{"compound": "FeHo3B7", "space_group": "Cmcm, #63", "method": "r2SCAN meta-GGA", "shear modulus of elasticity [GPa]": 157, "E-modulus [GPa]": 363}
{"compound": "Hf3ScN4", "space_group": "Pm-3m, #221", "method": "r2SCAN meta-GGA", "shear modulus of elasticity [GPa]": 185, "E-modulus [GPa]": 451}
{"compound": "Bi2Y2O7", "space_group": "P21, #4", "method": "r2SCAN meta-GGA", "shear modulus of elasticity [GPa]": 51, "E-modulus [GPa]": 132}
{"compound": "Cu13Si2", "space_group": "P-1, #2", "method": "r2SCAN meta-GGA", "shear modulus of elasticity [GPa]": 52, "E-modulus [GPa]": 141}
{"compound": "ordered InAs0.25P0.75", "space_group": "P-43m, #215", "method": "r2SCAN+rVV10", "shear modulus of elasticity [GPa]": 32, "E-modulus [GPa]": 84}
{"compound": "Rb4In2Te5", "space_group": "P-1", "method": "r2SCAN+rVV10", "shear modulus of elasticity [GPa]": 5, "E-modulus [GPa]": 14}
{"compound": "CoFeB", "space_group": "Fmmm, #69", "method": "r2SCAN meta-GGA", "shear modulus of elasticity [GPa]": 148, "E-modulus [GPa]": 374}
{"compound": "HfZr3N2", "space_group": "P-3m1", "method": "r2SCAN+rVV10", "shear modulus of elasticity [GPa]": 82, "E-modulus [GPa]": 212}
{"compound": "Ti3ZrN", "space_group": "Cm, #8", "method": "r2SCAN meta-GGA", "shear modulus of elasticity [GPa]": 68, "E-modulus [GPa]": 173}
{"compound": "La2GeSe", "space_group": "P4/mmm, #123", "method": "r2SCAN+rVV10", "shear modulus of elasticity [GPa]": 38, "E-modulus [GPa]": 95}
{"compound": "Ga2Li3", "space_group": "R-3m, #166", "method": "r2SCAN+rVV10", "shear modulus of elasticity [GPa]": 40, "E-modulus [GPa]": 92}
{"compound": "Sc4GeSe3", "space_group": "I4/mmm", "method": "r2SCAN+rVV10", "shear modulus of elasticity [GPa]": 57, "E-modulus [GPa]": 141}